monoclinic AgAlSeS [No. 9] was studied in the study of doping limits (r2SCAN, against HSE06's band edges), where its E_CBM − E_pin for n-type doping equals 0.97 eV, its p-type dopability limit above the valence band edge equals 0.04 eV and its max(n-type doping limit below CBM, p-type doping limit above VBM) equals 0.97 eV.
Cu2Al2Te3Se [C2] was studied in the study of doping limits (r2SCAN, against HSE06's band edges), where its E_CBM − E_pin for n-type doping equals 1.116 eV and its p-type dopability limit above the valence band edge equals -0.21 eV.